DFT results

crystal & symmetry & theory & minimum first-shell coordination distance d$_{min}$ of Hg [Å] & d$_{max}$ from Hg to its first coordination shell [Å] \\
\hline
ZnHgSeS & Cc, monoclinic & HSE06 & 2.568 & 2.659 \\